Calculated properties

CuPt-ordered InAlP2, (11-20)-oriented surface, 6.0 Å film; GGA-PBEsol; average nearest-neighbor distance 2.388 Å; separation of the film's two opposite outermost atomic planes 4.611 Å; smallest interatomic separation 2.329 Å
NiAl3 (R-3m), (11-20) surface, 4.3 Å film; GGA-PBE; average nearest-neighbor distance 2.520 Å; separation of the film's two opposite outermost atomic planes 2.910 Å; smallest interatomic separation 2.391 Å
Ga2Al3As5 (Cm), (11-20) surface, 8.0 Å film; r2SCAN meta-GGA; average nearest-neighbor distance 2.432 Å; separation of the film's two opposite outermost atomic planes 6.515 Å; smallest interatomic separation 2.419 Å
CoAl2 (I4/mmm), (001)-oriented surface, 8.3 Å film; GGA-PBEsol; average nearest-neighbor distance 2.478 Å; separation of the film's two opposite outermost atomic planes 6.715 Å; smallest interatomic separation 2.474 Å
In2PAs (R-3m), (11-20) surface, 9.8 Å film; GGA-PBEsol; average nearest-neighbor distance 2.687 Å; separation of the film's two opposite outermost atomic planes 7.718 Å; smallest interatomic separation 2.622 Å
Ga2S3 (R-3c), (11-20)-oriented surface, 12.4 Å film; GGA-PBE; average nearest-neighbor distance 2.292 Å; separation of the film's two opposite outermost atomic planes 12.93 Å; smallest interatomic separation 2.242 Å
TaNbN2 (P-6m2), (11-20) surface, 8.9 Å film; GGA-PBE; average nearest-neighbor distance 2.157 Å; separation of the film's two opposite outermost atomic planes 7.221 Å; smallest interatomic separation 2.048 Å
Pb3Cd2SeTe4 (R-3m), (11-20)-oriented surface, 4.4 Å film; GGA-PBEsol; average nearest-neighbor distance 2.824 Å; separation of the film's two opposite outermost atomic planes 2.587 Å; smallest interatomic separation 2.794 Å